First-principles data

BaTi₂Sb₂ (I4/mmm) by GGA-PBE => formation energy -0.61 eV/atom
Gd₂HfOs₆ (R3̄m) by r2SCAN meta-GGA => energy above competing phases 51 meV/atom, cohesive energy 7.30 eV/atom, states at Fermi level 0.76 per eV per atom
NBBF (R32) by HSE06 hybrid DFT => calculated band gap 8.38 eV
LiTiPdGa (F4̄3m) by r²SCAN+rVV10 => density 6.82 g/cm³, cohesive energy 3.93 eV/atom, states at Fermi level 0.395 per eV per atom
NaBi3O4Cl2 (Amm2) by HSE06+D3 => formation energy -1.45 eV/atom
TmMn₄Ge₂ (Cmmm) by r2SCAN meta-GGA => density 7.44 g/cm³, energy above competing phases 55 meV/atom, states at Fermi level 0.43 per eV per atom
NbBr4 (Cmce) by r²SCAN+rVV10 => formation energy -1.03 eV/atom
PdAg₂Ga₆ (P3̄m1) by r2SCAN meta-GGA => formation energy -0.10 eV/atom
Na2H2F3(HF2) (Amm2) by HSE06 hybrid DFT => volume 11.8 Å³/atom
NaRe₃O₂N₄ (C2/c), NM calculation by r2SCAN meta-GGA => volume 12.7 Å³/atom
aluminium vanadate (F4̄3m) by r2SCAN meta-GGA => net magnetic moment 0.00 μB/atom
EuCr₂Os₄Si₂ (I4/mmm) by r2SCAN meta-GGA => net magnetic moment 0.49 μB/atom
K₄ZnAs₂ (R3̄m) by GGA-PBE => formation energy -0.47 eV/atom
Cs2TlMoF6 (Fm-3m) by r²SCAN+U => net magnetic moment 0.30 μB/atom
AgRhP2Se6 (C2/c) by G₀W₀@r²SCAN => least direct gap by G0W0 from r2SCAN 1.99 eV, excess of the least direct gap over the band gap by G0W0 from r2SCAN 0.10 eV
Lu₄Hf₃N₄S₆ (Pm) by HSE06 hybrid DFT => volume 18.3 Å³/atom
ErFe₄P₂ (P4₂/mnm), NM calculation by r2SCAN meta-GGA => volume 12.2 Å³/atom
Li₄MnN₅ (P3̄) by GGA-PBE => formation energy -0.29 eV/atom
VNi₅Be₂ (P4/mmm) by r2SCAN meta-GGA => shear modulus 109 GPa, Young's modulus 279 GPa
EuZnGaO₄ (R3m) by r2SCAN meta-GGA => density 6.56 g/cm³, energy above competing phases 78 meV/atom, cohesive energy 4.85 eV/atom
RuVSe (F-43m), double counting: fixed, kelvin: 600 by PBEsol+DMFT at 600 K with a fixed double counting, paramagnetic => paramagnet's gap by DMFT 0.0 eV, mass enhancement by DMFT 1.6, electronic heat capacity coefficient γ by DMFT, per formula unit 9.1 mJ/(mol K²), paramagnet's largest lasting local moment along one axis by DMFT 0.7 μB, largest instantaneous local moment along one axis by DMFT 1.99 μB
elpasolite Cs₂NaLuF₆ by r2SCAN meta-GGA => electronic permittivity by r2SCAN 2.25
Gd2CrS4 (I-42d) by GGA-PBE => volume 24.7 Å³/atom
PbLuS₂ (R3̄m) by r2SCAN meta-GGA => formation energy -1.48 eV/atom
Os₂CoGe (I4/mcm) by r2SCAN meta-GGA => formation energy 0.34 eV/atom
tantalum dioxyfluoride (Pmma) by r²SCAN+rVV10 => formation energy -3.26 eV/atom
Na2LiAlF6 (Fm-3m) by r²SCAN0 => net magnetic moment 0.00 μB/atom
RbTlSe₂ (I4/mcm) by r2SCAN meta-GGA => volume 31.8 Å³/atom
SrZrN₂ (R3̄m) by r²SCAN+rVV10 => calculated gap's slope with the logarithm of the volume 1.40 eV, gap's slope with pressure -8.4 meV per GPa, calculated least direct gap's slope with the logarithm of the volume 1.98 eV
AcPt₂Tl (Pmma) by r2SCAN meta-GGA => volume 24.1 Å³/atom
BiIr₂SbS₂ (P2₁) by r²SCAN+rVV10 => density 11.35 g/cm³, energy above competing phases 5 meV/atom, cohesive energy 4.92 eV/atom
H2TeO4 (P21/c) by HSE06 hybrid DFT => calculated least direct gap 3.84 eV